| formula | space group | case | theory | result |
|---|---|---|---|---|
| Ni3CuAl6 | P3m1 | - | SevenNet-0 (machine-learned potential) | E_form -0.53 eV atom⁻¹ |
| W3Si2 | P4/mbm | +2% biaxial strain in the (001) plane | HISS+SOC | density of electronic states g(E) within roughly 0.2 eV on either side of the Fermi level 0.364 states/eV per atom; total energy per atom referenced to zero strain 12.36 meV atom⁻¹; mean in-plane stress σ_∥ (positive = tensile) 7.061 GPa |